DFT results

LAK on r2SCAN geometries gives an O atom (bonded to 3 In; 3.19 Å from the defect) at an O vacancy holding two H (charge 0; as two H on metals; the missing O was bonded to 2 In and 2 Zn; nearest metals In at 2.0 Å, Zn at 2.2 Å, In at 2.3 Å, Zn at 2.5 Å and Zn at 3.5 Å) in a-InGaZnO4 at a low density of 5.53 g/cm³ (remark: such values missed their lab check; a learned potential made the glass) a ¹⁷O C_Q of 3.56 MHz.